Simulation summary

With r²SCAN-D4//ωB97X-D3(BJ), we obtain for the gas-phase dissociative ionization e⁻ + CHClBr2 → CHClBr⁺ + Br + 2 e⁻ a thermochemical threshold Eth(0 K) of 10.60 eV.
Calculations on the gas-phase dissociative ionization e⁻ + BHMeCl → BHMe + Cl⁺ + 2 e⁻ with PBE0-D3(BJ)//ωB97X-D3(BJ) (remark: not checked against measurements) yield a thermochemical threshold Eth(0 K) of 18.27 eV.